Calculations on monoclinic MgAg2SiTeS3 in Cm with PET-MAD-S 1.6+D3(BJ) (machine-learned potential) yield a K0 of 56 GPa.

Calculations on rhombohedral Sr4Pt2Pd in R-3m with PET-OMat-S (machine-learned potential) yield a K0 of 39 GPa.

Calculations on orthorhombic W5Ag3 in Immm with PET-OMat-S (machine-learned potential) yield a K0 of 203 GPa.

Calculations on tetragonal V7Ge in I4/mmm with PET-MAD-S 1.6 (machine-learned potential) yield a K0 of 170 GPa.

With r²SCAN, we obtain for orthorhombic ZrRuCoAl in Imm2 a K0 of 193 GPa.

With GGA-PBEsol, we obtain for cubic HfIrCoIn in F-43m a K0 of 193 GPa.

Calculations on cubic ScAgZn2 in F-43m with PET-OMat-S (machine-learned potential) yield a K0 of 83 GPa.

Calculations on orthorhombic Ba3Sr5S8 in Amm2 with MACE-MPA-0 (machine-learned potential) yield a K0 of 43 GPa.

With PET-OMAD-S (machine-learned potential), we obtain for monoclinic V7Mo2 in C2/m a K0 of 183 GPa.

Calculations on monoclinic HfZr3S6Se2 in Cm with rVV10 yield a K0 of 38 GPa.

With MACE-MPA-0+D3(BJ) (machine-learned potential), we obtain for Ca4Bi4O8I3Br in Cm a K0 of 54 GPa.

With GGA-PBEsol, we obtain for BeOsSi in I4mm a K0 of 254 GPa.

Calculations on tetragonal HfTiAg10 in I4/mmm with r²SCAN yield a K0 of 108 GPa.

Calculations on monoclinic SrAu2Sn2 in P2_1/m with PET-OMat-S (machine-learned potential) yield a K0 of 58 GPa.

Calculations on rhombohedral Rb2AuCl in R-3m with PET-MAD-S 1.6 (machine-learned potential) yield a K0 of 13 GPa.

Calculations on trigonal Pd2Au7 in P-31m with PET-OMAD-S (machine-learned potential) yield a K0 of 171 GPa.